With r2SCAN with the gap of HSE06, with independent particles, we obtain for cubic Ca6CBi2O (Fm-3m, no. 225) an extinction coefficient κ of the film at a wavelength of 365 nm of 2.18 and a refractive index n of the film at 365 nm of 3.16. Calculations on monoclinic Hg3TeSe2 (Cc, no. 9) with r2SCAN+rVV10, with independent particles yield an extinction coefficient κ of the film at a wavelength of 365 nm of 1.27 and a refractive index n of the film at 365 nm of 2.42.